compound & case & functional & shortest Hf–H distance between the molecule and an inhibitor (Hf in the molecule, H in the inhibitor) [Å] & vertical position of the precursor's Hf atom relative to the topmost non-hydrogen atom of the unperturbed layer, positive above [Å] & net Bader charge of the adsorbed molecule [e] \\
\hline
bare Cu(111) & (cyclopentadienyl)trimethoxohafnium adsorbed on a full inhibitor layer of aniline (bound by aniline → C6H6N* + ½ H2; 5.4 per nm²), less one molecule per cell,, 1.48 nm² cell & r²SCAN+rVV10 & 3.13 & 3.6 & -0.01 \\
clean (110) facet of W & HfCl4 adsorbed on a full inhibitor layer of 1-octanethiol (bound by OctSH → C8H17S* + ½ H2; 6.1 per nm²), surface cell area 1.48 nm² & r²SCAN+rVV10 & 2.84 & 3.6 & -0.01 \\